DFT results

Task: estimate the DFT (r2SCAN) result for the (001) surface of TaPt2 [Cmcm] (9.5 Å film).
Answer: work function 4.94 eV

Q: What does r2SCAN+rVV10 give for Cs2NiBr5 [I4mm]?
A: The hole eff. mass (directional harmonic avg.) is 1.343 m0 and the highest spin moment of any atom is 0.908 μ_B.